Calculations on tetragonal Al4Ag (I4/m) with GGA-PBEsol yield a mean density of states in a window of roughly ±0.2 eV centred on E_F of 0.351 states/eV per atom. With r2SCAN+SOC, we obtain for HfZrN (Cmmm) a mean density of states in a window of roughly ±0.2 eV centred on E_F of 0.410 states/eV per atom. Calculations on HfIr3 (Pm-3m) with GGA-PBEsol yield a mean density of states in a window of roughly ±0.2 eV centred on E_F of 0.693 states/eV per atom and an avg. Fermi velocity v_F of 5.046 10⁵ m/s. With WC, we obtain for hexagonal VNb2Ta2N5 (P-6m2) a mean density of states in a window of roughly ±0.2 eV centred on E_F of 0.108 states/eV per atom. With HSE, we obtain for HfTa2N (P4/nmm) a mean density of states in a window of roughly ±0.2 eV centred on E_F of 0.448 states/eV per atom. Calculations on tetragonal AuPt4 (I4/m) with GGA-PBEsol yield a mean density of states in a window of roughly ±0.2 eV centred on E_F of 1.452 states/eV per atom. Calculations on tetragonal ZrHf2Mg (P4mm) with r²SCAN yield a mean density of states in a window of roughly ±0.2 eV centred on E_F of 0.896 states/eV per atom, an avg. Fermi velocity v_F of 2.828 10⁵ m/s, an unscreened plasma energy averaged over polarisation directions of 3.760 eV, a Drude plasma frequency for light polarized in the basal plane of 3.956 eV, a free-carrier plasma energy in the c direction of 3.335 eV and a ⟨ρλ⟩ (orientational average) of 13.35 10⁻¹⁶ Ω m². Calculations on hexagonal SnAgBa (P-6m2) with LDA (remark: doubtful) yield a mean density of states in a window of roughly ±0.2 eV centred on E_F of 0.372 states/eV per atom.